First-principles data

With LDA, we obtain for CaY2SnO (P4/mmm) a formation energy per atom of -1.74 eV per atom. Calculations on GaAl3P2As2 (R3m) with PBEsol yield a formation energy per atom of -0.46 eV per atom. With HSE06, we obtain for hexagonal La3AuAl3Si2 (lanthanum gold aluminum silicide) (P-62m) a formation energy per atom of -0.71 eV per atom. Calculations on GeSn3O8 (Pmmm) with PBEsol yield a formation energy per atom of -1.69 eV per atom.